Calculated properties

PBEsol on rescaled r2SCAN geometries gives interstitial He in VSi2 (P6222) (under 1 bar of He, if no compound forms) (remark: not checked against measurements) a log10 of the helium solubility (atoms per host atom) at 100 °C of -73.7, a log10 of the helium solubility (atoms per host atom) at 400 °C of -43.6 and a log10 of the helium solubility (atoms per host atom) at 800 °C of -29.7.
r2SCAN+rVV10 on rescaled r2SCAN geometries predicts that a He interstitial (He_i) in AlNi (Pm-3m) (helium pressure of 1 bar, provided no compound is formed) (remark: not checked against measurements) has a log10 of the helium solubility (atoms per host atom) at 100 °C of -73.8, a log10 of the helium solubility (atoms per host atom) at 400 °C of -43.3 and a log10 of the helium solubility (atoms per host atom) at 800 °C of -29.2.